Calculated properties

| compound | symmetry | system | functional | remark | Arrhenius activation energy at 300 °C of the net-transport (not tracer) diffusivity of Hf (in the basal plane) [eV] | log10 of the net-transport (not tracer) diffusivity of Hf in cm²/s at 100 °C (in the basal plane) | log10 of the net-transport (not tracer) diffusivity of Hf in cm²/s at 300 °C (in the basal plane) | log10 of the net-transport (not tracer) diffusivity of Hf in cm²/s at 400 °C (in the basal plane) |
|---|---|---|---|---|---|---|---|---|
| Al3Hf | I4/mmm | 0.2 at.% excess Hf, D022 structure | RPBE + transition-state theory with r2SCAN vibrations | the same calculation in r2SCAN missed its lab check on diffusion in compounds; a lower path may exist | 2.59 | -38.8 | -26.7 | -23.3 |